Simulation summary

Within r2SCAN+rVV10//rev-vdW-DF2, the reaction MoO2(acac)2* → MoO2(acac)* + acac* on Mo(111) (acac: acetylacetonate) (remark: the same calculation in rev-vdW-DF2 missed its lab check; no saddle, as the path falls straight to the products) is found to have a barrier along the proposed path, relative to the adsorbed reactant of 0.08 eV and a highest energy on the proposed pathway, relative to the vapour-phase reactant of -7.66 eV.
SiFI(a) → SiF(a) + I(a) on the Si-terminated (111) face of NiSi₂ was studied in r2SCAN+rVV10//rev-vdW-DF2 (remark: the same calculation in rev-vdW-DF2 missed its lab check; no saddle, as the path falls straight to the products; the top lies below the separated reactants or products), where its barrier along the proposed path, relative to the adsorbed reactant equals -0.08 eV.
the reaction Ta(N(CH3)2)4N* → Ta(N(CH3)2)3N* + N(CH3)2* on N-terminated ε-TaN(10-11) was studied in optB88-vdW//rev-vdW-DF2 (remark: the same calculation in rev-vdW-DF2 missed its lab check; no saddle, as the path falls straight to the products; the top lies below the separated reactants or products), where its barrier along the proposed path, relative to the adsorbed reactant equals -0.06 eV.
the elementary step Al(CH₃)₂* + * → Al(CH₃)* + CH₃* on Al-terminated Al₃Ta(110) was studied in optB88-vdW//rev-vdW-DF2 (remark: the same calculation in rev-vdW-DF2 missed its lab check; no saddle was found on the path; the top lies below the separated reactants or products), where its barrier along the proposed path, relative to the adsorbed reactant equals 0.12 eV.
the elementary step SiH₃SiH₂* + * → SiH₃* + SiH₂* on Si-terminated CoSi₂(111) was studied in rev-vdW-DF2 (remark: this method missed its lab check; a bond is so stretched that an adsorbate may be little more than its pieces; no saddle was found on the path), where its barrier along the proposed path, relative to the adsorbed reactant equals 0.05 eV.
Within rev-vdW-DF2, the loss of iodine from Al(CH₃CH(CH₂)CH₃)2I* to form Al(CH₃CH(CH₂)CH₃)2* and I* on aluminum-terminated Al₃Ti(110) (remark: this method missed its lab check; no saddle, as the path falls straight to the products; further bonds break past the saddle; the top lies below the separated reactants or products) is found to have a barrier along the proposed path, relative to the adsorbed reactant of -0.08 eV and a highest energy on the proposed pathway, relative to the vapour-phase reactant of -1.56 eV.
the dissociation of adsorbed O₃ into adsorbed O₂ and O on O-precovered Ru(0001) (9.8 O atoms per nm²) (surface cell area 1.02 nm²) was studied in optB88-vdW//rev-vdW-DF2 (remark: the same calculation in rev-vdW-DF2 missed its lab check on clean surfaces' barriers; an adsorbed state may be short-lived; it may split as it lands; no saddle was found on the path), where its barrier along the proposed path, relative to the adsorbed reactant equals 0.00 eV.
the reaction Al(iPr-amd)* → Al* + iPr-amd* on Al-terminated θ-CuAl2(001) (iPr-amd: N,N'-diisopropylacetamidinate) was studied in RPBE//rev-vdW-DF2 (remark: no saddle, as the path falls straight to the products), where its barrier along the proposed path, relative to the adsorbed reactant equals 0.08 eV.
SiBrCH₃(ads) → SiCH₃(ads) + Br(ads) on hexagonal MoSi₂(101̄1) (Si termination) was studied in optB88-vdW//rev-vdW-DF2 (remark: the same calculation in rev-vdW-DF2 missed its lab check; the surface itself rearranges; no saddle, as the path falls straight to the products), where its barrier along the proposed path, relative to the adsorbed reactant equals 0.04 eV.
the decomposition of surface-bound SiH(CH₃)₂ to surface-bound Si(CH₃)₂ and hydrogen adatom on Ir(111) was studied in RPBE//rev-vdW-DF2 (remark: no saddle was found on the path), where its barrier along the proposed path, relative to the adsorbed reactant equals 0.00 eV.
the decomposition of adsorbed Al(CH₃CH(CH₂)CH₃)(CH₃) to adsorbed Al(CH₃) and CH₃CH(CH₂)CH₃ fragments on the Al-terminated (110) surface of γ-TiAl was studied in optB88-vdW//rev-vdW-DF2 (remark: the same calculation in rev-vdW-DF2 missed its lab check; no saddle, as the path falls straight to the products), where its barrier along the proposed path, relative to the adsorbed reactant equals 0.03 eV.
the reaction Ir(C2H4)* → Ir* + C2H4* on Al/Ir-terminated IrAl(110) was studied in RPBE//rev-vdW-DF2 (remark: no saddle was found on the path), where its barrier along the proposed path, relative to the adsorbed reactant equals 1.48 eV.